* [FeBr(H2O)5]²⁺ + Br⁻ = [FeBr2(H2O)4]⁺ + H2O in aqueous solution: ωB97M-V/C-PCM//B3LYP-D4 with no outer waters (remark: the same calculation in ωB97M-V/SMD missed its lab check) log₁₀ K_bind (25 °C) 9.4
* binding of C2H8N2 to [Au(C2H8N2)(H2O)2]³⁺ in water to give [Au(C2H8N2)2]³⁺ and 2 H2O, ligand, in any protonation state: ethylenediamine: r2SCAN-D4/SMD//B3LYP-D4 with 12 explicit outer waters (remark: the same calculation in ωB97M-V/SMD missed its lab check; the method's mean absolute error on like measurements is 2.9 log units; a structure keeps a stray imaginary mode) log₁₀ K_bind (25 °C) 24.3
* aqueous complexation of [Pt(C2H8N2)(H2O)2]²⁺ by C2H8N2 yielding [Pt(C2H8N2)2]²⁺ + 2 H2O, ligand, in any protonation state: ethylenediamine: ωB97M-V/SMD//B3LYP-D4 with 12 explicit outer waters plus a DLPNO-CCSD(T) correction found without them (remark: the same calculation in ωB97M-V/SMD missed its lab check; the method's mean absolute error on like measurements is 2.3 log units; a structure keeps a stray imaginary mode) log₁₀ K_bind (25 °C) 26.5
* complex formation step C3H4N2 + [Cr(C3H4N2)(H2O)5]³⁺ ⇌ [Cr(C3H4N2)2(H2O)4]³⁺ + H2O in aqueous medium, ligand, in any protonation state: imidazole: ωB97M-V/C-PCM//B3LYP-D4 with no outer waters (remark: the same calculation in ωB97M-V/SMD missed its lab check) log₁₀ K_bind (25 °C) 9.5
* aqueous equilibrium [Ga(C6H4O2)2(H2O)]⁻ + C6H4O2²⁻ ⇌ [Ga(C6H4O2)3]³⁻ + H2O, ligand, in any protonation state: catecholate: PBE0-D3(BJ)/SMD//B3LYP-D4 with 12 explicit outer waters (remark: the same calculation in ωB97M-V/SMD missed its lab check; the method's mean absolute error on like measurements is 3.3 log units) log₁₀ K_bind (25 °C) 9.7
* the aqueous equilibrium [Ce(H2O)9]⁴⁺ + C5H7O2⁻ ⇌ [Ce(C5H7O2)(H2O)6]³⁺ + 3 H2O, ligand, in any protonation state: acetylacetonate: ωB97M-V/SMD//B3LYP-D4 with no outer waters (remark: this method missed its lab check; the method's mean absolute error on like measurements is 9.3 log units) log₁₀ K_bind (25 °C) 27.1, standard Gibbs free energy change for the reaction at 25 °C -154.9 kJ mol⁻¹
* [Ce(H2O)8]³⁺(aq) + C2H6O7P2²⁻(aq) ⇌ [Ce(C2H6O7P2)(H2O)6]⁺(aq) + 2 H2O, ligand, in any protonation state: 1-hydroxyethane-1,1-diphosphonate: r2SCAN-D4/SMD//B3LYP-D4 with 12 explicit outer waters (remark: the same calculation in ωB97M-V/SMD missed its lab check; the method's mean absolute error on like measurements is 2.9 log units; Ce's f orbital was held fixed, which can move it by several kJ/mol) log₁₀ K_bind (25 °C) 9.9
* complexation equilibrium [Fe(C6H4O2)(H2O)4](aq) + C6H4O2²⁻(aq) ⇌ [Fe(C6H4O2)2]²⁻(aq) + 4 H2O, ligand, in any protonation state: catecholate: r2SCAN-D4/SMD//B3LYP-D4 with no outer waters (remark: the same calculation in ωB97M-V/SMD missed its lab check; the method's mean absolute error on like measurements is 10.1 log units) log₁₀ K_bind (25 °C) 21.2
* aqueous complexation of [Ru(C2H7NO)(H2O)4]²⁺ by C2H7NO yielding [Ru(C2H7NO)2(H2O)2]²⁺ + 2 H2O, ligand, in any protonation state: ethanolamine: r2SCAN-D4/SMD//B3LYP-D4 with no outer waters (remark: the same calculation in ωB97M-V/SMD missed its lab check; the method's mean absolute error on like measurements is 10.1 log units) log₁₀ K_bind (25 °C) 12.5
* binding of C10H12N2O8⁴⁻ to [Ba(H2O)9]²⁺ in water to give [Ba(C10H12N2O8)(H2O)2]²⁻ and 7 H2O, ligand, in any protonation state: ethylenediaminetetraacetate: PBE0-D3(BJ)/SMD//B3LYP-D4 with 12 explicit outer waters (remark: the same calculation in ωB97M-V/SMD missed its lab check; the method's mean absolute error on like measurements is 3.3 log units) log₁₀ K_bind (25 °C) 20.8
* reaction [Rh(H2O)6]³⁺ + C3H3N2⁻ ⇌ [Rh(C3H4N2)(OH)(H2O)4]²⁺ + H2O in aqueous solution, ligand, in any protonation state: imidazole: LC-ωPBE-D3(BJ)/SMD//B3LYP-D4 with no outer waters (remark: the same calculation in ωB97M-V/SMD missed its lab check; the method's mean absolute error on like measurements is 10.4 log units) log₁₀ K_bind (25 °C) 37.2
* the aqueous equilibrium [Ce(H2O)9]⁴⁺ + C10H12N2O8⁴⁻ ⇌ [Ce(C10H12N2O8)(H2O)2] + 7 H2O, ligand, in any protonation state: ethylenediaminetetraacetate: ωB97M-V/C-PCM//B3LYP-D4 with no outer waters (remark: the same calculation in ωB97M-V/SMD missed its lab check) log₁₀ K_bind (25 °C) 104.3
* reaction [Ba(H2O)9]²⁺ + F⁻ ⇌ [BaF(H2O)7]⁺ + 2 H2O in aqueous solution: r2SCAN-D4/SMD//B3LYP-D4 with 12 explicit outer waters (remark: the same calculation in ωB97M-V/SMD missed its lab check; the method's mean absolute error on like measurements is 2.9 log units) log₁₀ K_bind (25 °C) 3.2